molybdenum (Im-3m, #229), periodically ordered alloy containing 1 Pt_Mo per 16 Mo lattice sites, neutral Mo15Pt cell of symmetry Pm-3m, in tension along [100], other stresses relaxed
functional: r2SCAN meta-GGA
distance between the Mo-Mo neighbours that the load stretches most (at 0% tensile strain): 3.204 Å
distance between the Mo-Mo neighbours that the load stretches most (at 1% tensile strain): 3.239 Å
distance between the Mo-Mo neighbours that the load stretches most (at 2.5% tensile strain): 3.293 Å
distance between the Mo-Mo neighbours that the load stretches most (at 5% tensile strain): 3.384 Å
distance between the Mo-Mo neighbours that the load stretches most (at 7.5% tensile strain): 3.479 Å
distance between the Mo-Mo neighbours that the load stretches most (at 10% tensile strain): 3.575 Å